Computed values

[r²SCAN+rVV10 shifted to the HSE06 gap] F₂O₂Rb (space group P1̄): 589 nm refractive index = 2.52
[r²SCAN] Au₂Mg₂Sb (space group P4/mbm): magnitude of the Au quadrupole coupling constant = 144 MHz, highest pure quadrupole resonance frequency of gold = 72.6 MHz
[r²SCAN + SOC] CoPt₂Rh₆ (space group C2/m): Co orbital magnetic moment (spin quantization axis along [0.05 0 1]) = 0.085 Bohr magnetons, Pt orbital magnetic moment (spin quantization axis along [0.05 0 1]) = 0.009 Bohr magnetons, Pt orbital magnetic moment (spin quantization axis along b) = 0.013 Bohr magnetons
[r²SCAN] B₄BaIr₄ (space group P4₂/n): magnitude of the Ir quadrupole coupling constant = 221 MHz, highest pure quadrupole resonance frequency of iridium = 112 MHz
[r²SCAN] Au₂RhSc₈ (space group C2/m): EFG tensor eigenvalue Vzz for Au = -18.7 ×10²¹ V/m², Au-site field-gradient asymmetry parameter = 0.52, magnitude of the Au quadrupole coupling constant = 247 MHz, highest pure quadrupole resonance frequency of gold = 129 MHz
[r²SCAN] IrPtTi₂ (space group P4/mmm): magnitude of the Ir quadrupole coupling constant = 98.6 MHz, highest pure quadrupole resonance frequency of iridium = 49.3 MHz, EFG tensor eigenvalue Vzz for Pt = 0.14 ×10²¹ V/m², Pt-site field-gradient asymmetry parameter = 0.00
[HSE06 + SOC] junction between In₀.₁₈₇₅Al₀.₁₈₇₅Ga₀.₆₂₅N and Al₀.₆₂₅In₀.₃₇₅N grown on GaN(0001) (remark: this method failed a lab check: barrier for holes): VBO (In0.1875Al0.1875Ga0.625N − Al0.625In0.375N) = 0.131 eV
[r²SCAN+rVV10] Ba₂O₄Ta (space group C2/m): g(EF) = 0.11 per eV per atom
[r²SCAN + SOC] AgNi₄Pt₅ (space group P4/mmm): magnetocrystalline anisotropy K = -1.08 MJ/m³, anisotropy energy E_ani = -0.23 meV per magnetic atom
[r²SCAN] Ca2HfPt4Ge3 (space group P-4m2): EFG tensor eigenvalue Vzz for Hf = 4.43 ×10²¹ V/m²
[r²SCAN] Sc4Pd5Au (space group C2/m): EFG tensor eigenvalue Vzz for Au = 23.0 ×10²¹ V/m², Au-site field-gradient asymmetry parameter = 0.96, magnitude of the Au quadrupole coupling constant = 304 MHz, highest pure quadrupole resonance frequency of gold = 174 MHz
[r²SCAN] AuTi₄Zn₃ (space group Pmma): EFG tensor eigenvalue Vzz for Au = -16.3 ×10²¹ V/m², Au-site field-gradient asymmetry parameter = 0.40, magnitude of the Au quadrupole coupling constant = 216 MHz, highest pure quadrupole resonance frequency of gold = 111 MHz
[r²SCAN+rVV10 with HSE06 band edges] ZrH₂(101) deposited on rhombohedral GeTe(112̄0) (remark: this method failed a lab check: a barrier's change between two metals on one substrate): p-SBH = -0.07 eV
[r²SCAN] AgAu₄Pt₄ (space group I4/mmm): magnitude of the Au quadrupole coupling constant = 58.4 MHz, highest pure quadrupole resonance frequency of gold = 29.8 MHz
[r²SCAN + SOC] WFeNi2 (space group I4/mmm): magnetocrystalline anisotropy K = 9.28 MJ/m³, anisotropy energy E_ani = 2.8 meV per magnetic atom, μ₀H_K = 55 T
[r²SCAN+rVV10] RbLa2AuS4 (space group Cmcm), 197Au Mössbauer spectrum: Au quadrupole splitting = -0.96 mm/s, EFG tensor eigenvalue Vzz for Au = -8.47 ×10²¹ V/m², Au-site field-gradient asymmetry parameter = 0.66